{"formula": "Hf3Zr2Ga3", "sg": "#193", "xc": "r²SCAN", "size of the Zr NMR quadrupolar coupling C_Q [MHz]": 4.58, "position of the highest-frequency peak in the zirconium NQR spectrum [MHz]": 1.37, "electric field gradient V_zz at Ga [×10²¹ V/m²]": 5.61, "EFG asymmetry parameter η at the Ga site": 0.24, "size of the Ga NMR quadrupolar coupling C_Q [MHz]": 23.2, "position of the highest-frequency peak in the gallium NQR spectrum [MHz]": 11.7}